Simulation summary

K2Ni(SeO3)2 [R-3m, #166]; DFT-r2SCAN; largest atomic moment: 1.67 μB; magnetisation: 0.00 T; lead of parallel spins over the best other order: -11 meV per magnetic atom